DFT results

Compound & Symmetry & System & Theory & Formation energy E$_{f}$ [eV] \\
\hline
Te$_{2}$O$_{5}$ & P2$_{1}$, monoclinic & neutral vacant O site (VO), O-rich & r2SCAN & 1.07 \\
CaZn$_{2}$N$_{2}$ & P$\bar{3}$m1, trigonal & neutral vacant N site (VN), N-rich & r2SCAN & 2.25 \\